Zn$_2$SeTe (P4/mmm, no. 123)
functional: DFT (PBEsol)
ΔH$_f$: -0.25 eV per atom